Simulation summary

According to r2SCAN, a neutral Cd-on-Zn antisite in CdZn3S3Te (R3m) (32-atom cell, from the pure elements) has an E_f of 0.25 eV. According to PBEsol, KHSe3 (P-1) has a lowest zone-center optical phonon frequency (negative if imaginary) of 42.60 cm-1. At the HSE06 level, a neutral Mg-on-Hf antisite (site 1 of 2) in MgHf4S8 (C2/m) (26-atom cell) shows a density of states within about 0.4 eV of the Fermi energy of 0.252 states/eV per atom. According to HISS, the (110) surface of Fr2Ni3S4 (Fmmm) (7.6 Å film) has a valence band maximum below the vacuum level of 3.60 eV. At the r2SCAN+SOC level, Cs3K2AgSb2 (R-3m) (remark: doubtful: it includes the strain energy of another functional's geometry) shows a ΔE_f of -0.56 eV atom⁻¹. At the HSE06 level, a substitutional zirconium impurity at the titanium site in Mg2TiIr5B2 (P4/mbm) (substituted fraction x = 1/4) shows a substitution energy E_sub of 0.96 eV. At the LC-ωPBE level, a neutral cobalt vacancy defect in CoGeTe (Pbca) (24-atom host supercell) (remark: doubtful) shows a cell spin magnetic moment of 0.000 μ_B and a largest on-site spin moment of 0.015 μ_B. According to r2SCAN-L, Pt3Al (I4/mcm) has a density of states within about 0.4 eV of the Fermi energy of 0.513 states/eV per atom. At the BEEF-vdW level, the (001) surface of Ti5VRh6 (Immm) (18.1 Å film) (remark: doubtful: it includes the strain energy of another functional's geometry) shows a surface energy per unit area of 2.10 J/m2. According to PBEsol, Y substituting for Sn in Au5Sn (R32) (1 in 4) has a unit-cell edge length a of 5.094 Å, a unit-cell edge length c of 14.41 Å, a mean distance between the dopant and its 12 nearest neighbours of 2.956 Å and a ΔV_atom/V_atom of 0.648 %. According to MACE-MPA-0 (machine-learned potential), the (010) surface of Y3Zn2Al3 (Cmcm) (10.5 Å film) has a surface energy per unit area of 1.03 J/m2. According to PBEsol, a (010)-oriented surface of PtNiCu6 (C2/m) (slab thickness = 9.1 Å) (remark: doubtful) has a density of states within about 0.2 eV of the Fermi energy of 0.549 states/eV per atom. According to optB86b-vdW, a substitutional antimony impurity at the platinum site in PtTeCl2 (P21/m) (substituted fraction x = 1/8) has a computed max. energy gap near E_F of 0.539 eV and a computed highest occupied to lowest unoccupied eigenvalue gap of 0.088 eV. At the r2SCAN level, a (110)-oriented surface of wolframite-type iron(II) molybdate (slab thickness = 7.1 Å) (remark: doubtful) shows a density of states within about 0.2 eV of the Fermi energy of 0.377 states/eV per atom, a near-E_F spin polarization of -67.93 % and a largest on-site spin moment of 3.849 μ_B. At the HSE06 level, a (010)-oriented surface of Co3Si (Cmcm) (slab thickness = 3.7 Å) (remark: doubtful) shows a work function Φ of 4.27 eV. According to r2SCAN+SOC, a (001)-oriented surface of Zr2BN (Cmcm) (slab thickness = 6.4 Å) has a work function Φ of 3.36 eV. At the r2SCAN+SOC level, a (100)-oriented surface of LaCuIrGe2 (I-4m2) (slab thickness = 6.3 Å) shows a surface energy per unit area of 1.25 J/m2. At the PBEsol level, RbZnP (P63/mmc) shows a harmonic mean of the directional hole effective masses of 0.179 m_e, a Hill shear modulus of 27.58 GPa, an E_Hill of 67.21 GPa, an elastic constant C11 of 111.6 GPa and an elastic constant C12 of 31.41 GPa. According to PBEsol, K4Cd2PbSn (Amm2) has a ΔE_f of -0.19 eV atom⁻¹. According to SevenNet-0 (machine-learned potential), Zr4TeSe3 (Pmm2) has a cell volume per atom of 21.4 Å3/atom. According to PBEsol, Ag7Cu2 (C2/m) has a cell volume per atom of 15.5 Å3/atom. At the r2SCAN level, Au substituting for Pd (12-fold site) in ZrPd7As2 (Fmmm) (1 in 21) shows a substitution energy E_sub of 0.68 eV. At the HSE12 level, PdTl2Br5Cl (I4mm) shows a computed energy gap of 1.80 eV. According to r2SCAN, a substitutional iron impurity at the nickel site in Sc3NiZn2 (C2/m) (substituted fraction x = 1/4) has a unit-cell edge length a of 4.642 Å, a length of lattice vector b of 13.77 Å, a unit-cell edge length c of 3.267 Å, a mean distance between the dopant and its 8 nearest neighbours of 2.743 Å and a ΔV_atom/V_atom of -0.296 %.